| Compound | Space group | Theory | ΔH_f [eV atom⁻¹] |
|---|---|---|---|
| NaY3SiS7 | P63 | r²SCAN | -1.85 |